formula	space group	theory	ΔH_f [eV atom⁻¹]
hexagonal AgSbSr	P-62m, No. 189	r2SCAN+rVV10	-0.81